| compound | space group | case | functional | remark | effective mass of electrons [m_0] |
|---|---|---|---|---|---|
| manganous sulfide | I-4m2, no. 119 | - | HSE03 | - | 0.96 |
| ordered PbS<sub>0.2</sub>Se<sub>0.6</sub>Te<sub>0.2</sub> | R3m, no. 160 | - | r2SCAN | doubtful | 0.15 |
| ordered Al<sub>0.5</sub>Ga<sub>0.5</sub>S | Cm, no. 8 | on the lattice of AlGaSe2 | vdW-DF2 | - | 0.24 |
| C<sub>10</sub>H<sub>5</sub>ClO<sub>3</sub> | P-1, no. 2 | at 6 GPa | r2SCAN+D3(BJ) | - | 2.41 |
| Ba2GeO4 | Ama2 | - | PBEsol | - | 0.40 |
| Ag1 C2 Li1 | P-6m2, no. 187 | - | PBEsol | - | 0.30 |
| Cd1 Mg1 Se3 Zn1 | P6<sub>3</sub>mc, no. 186 | at 1.5 GPa | PBEsol | - | 0.11 |
| cinnabar-type mercury monoxide | - | -1.5% biaxial strain in the (10-10) plane | rev-vdW-DF2 | doubtful: the differences between the cells may be largely numerical noise or rounding | 1.71 |
| Br1 F2 Na1 | R-3m, no. 166 | at 5 GPa | r2SCAN | - | 0.79 |
| C12H12N2Te2 | P-1 | at 2 GPa | rVV10 | - | 0.79 |
| C4H3OsO4P | Cc | on the lattice of C4H3FeO4P | AK13 | - | 4.53 |
| Ac1 In1 O1 Se2 | P4/nmm, no. 129 | on the lattice of AcInOS2 | HSE06 | - | 1.03 |